HISS predicts that a Si dangling bond (backed by two O and one Si) with added NH2 near the interface of SiO2 on Si(110) (1.4 Å into the amorphous SiO2 from interface 1) (remark: one site in one model; the site was built around H, so may be tight; a lower structure may be missing; not checked against measurements) has a passivation reaction energy (negative if exothermic) exchanging atoms with N2 molecules and H2 molecules (Fermi level at mid-gap of Si) of -3.05 eV and a passivation reaction energy (negative if exothermic) from NH3, releasing 1/2 H2 (Fermi level at mid-gap of Si) of -1.82 eV.
r2SCAN meta-GGA gives a V_O + NH complex near the a-Al$_2$O$_3$/a-InGaZnO$_4$ interface (d$_{int}$ = 5.1 Å (in a-Al$_2$O$_3$, from interface #1)) (remark: one site in one model; a nearby site is lower; a lower state of another sort isn't counted; a lower structure may be missing; not checked against measurements) a passivation reaction energy (negative if exothermic) exchanging atoms with N2 molecules and H2 molecules (Fermi level at mid-gap of amorphous InGaZnO4) of 0.05 eV and a passivation reaction energy (negative if exothermic) from NH3, releasing H2 (Fermi level at mid-gap of amorphous InGaZnO4) of 1.03 eV.
HISS gives the oxygen vacancy complexed with NH in the vicinity of the SiO$_2$/InGaZnO$_4$ interface (both amorphous, model 2) (d$_{int}$ = 5.7 Å (in a-SiO$_2$, from interface #1)) (remark: one site in one model; not checked against measurements) a passivation reaction energy (negative if exothermic) exchanging atoms with N2 molecules and H2 molecules (Fermi level at mid-gap of amorphous InGaZnO4) of -2.00 eV and a passivation reaction energy (negative if exothermic) from NH3, releasing H2 (Fermi level at mid-gap of amorphous InGaZnO4) of -0.77 eV.
HSE06 hybrid DFT predicts that a Si dangling bond (backed by two Ge and one Si) with added NH2 near the interface of HfO2/SiO2 on Si0.75Ge0.25(001) strained to Si (0.6 Å into the Si0.75Ge0.25 from interface 4, the lower (001) face of Si0.75Ge0.25 against SiO2) (remark: one site in one model; the site was built around H, so may be tight; a lower structure may be missing; the passivant also bonds to other atoms; not checked against measurements) has a passivation reaction energy (negative if exothermic) exchanging atoms with N2 molecules and H2 molecules (Fermi level at mid-gap of Si0.75Ge0.25) of -1.74 eV and a passivation reaction energy (negative if exothermic) from NH3, releasing 1/2 H2 (Fermi level at mid-gap of Si0.75Ge0.25) of -0.62 eV.
HSE06 hybrid DFT gives an O vacancy with added NH near the interface of amorphous HfO2 on amorphous In2O3 (1.3 Å into the amorphous In2O3 from interface 1) (remark: one site in one model; a nearby site is lower; a lower state of another sort isn't counted; a lower structure may be missing; the passivant doesn't stay bonded at the defect; includes a wider rearrangement of the stack; not checked against measurements) a passivation reaction energy (negative if exothermic) exchanging atoms with N2 molecules and H2 molecules (Fermi level at mid-gap of amorphous In2O3) of 0.18 eV and a passivation reaction energy (negative if exothermic) from NH3, releasing H2 (Fermi level at mid-gap of amorphous In2O3) of 1.30 eV.